a free-standing (112) film of 8 cation layers cut from tetragonal (P42/nmc) HfO2, indexed on a 3.6 × 3.6 × 5.2 Å cell, with 1 HF taken up on each face per 36 Å² cell by r2SCAN on r2SCAN+rVV10 geometries (remark: not checked against measurements; it may have no barrier to the lower form; only metastable) → surface energy γ (mean of both faces, relative to the crystal and free HF at 0 K) 0.45 J/m^2, ΔE vs. bulk m-phase (P21/c) and free HF at 0 K 275.2 meV per cation, adsorption energy per HF relative to the bare film (negative if favorable) -3.141 eV
free-standing (010) slab of polar orthorhombic (Pca21) Hf0.5Zr0.5O2 with 8 cation layers, polar c axis, layer-by-layer Hf/Zr ordering, 2 adsorbed H2O per face per 27 Å² surface unit cell by r2SCAN on r2SCAN+rVV10 geometries (remark: the same calculation in r2SCAN+rVV10 missed its lab check) → surface energy γ (mean of both faces, relative to the crystal and free H2O at 0 K) -0.14 J/m^2, adsorption energy per H2O relative to the bare film (negative if favorable) -1.741 eV